Simulation summary

We ran RPA@r2SCAN on monoclinic WMoSTe$_2$Se (space group Pm) and found that its WMoSSe$_3$–WMoSTe$_3$ mixing energy (Pm endmembers as reference) is 4.467 meV/atom.

When monoclinic W$_2$Mo$_2$S$_2$Te$_5$Se (space group Cm) is calculated with HSE06+D3, the WMoSSe$_3$–WMoSTe$_3$ mixing energy (Pm endmembers as reference) is 1.501 meV/atom.